Computed values

## BaLa2Cu2N3 (No. 139)
r2SCAN meta-GGA results
bulk modulus B: 93 GPa

## Hf9N8Te8 (Pmm2)
r2SCAN meta-GGA results
heat of formation: -1.37 eV per atom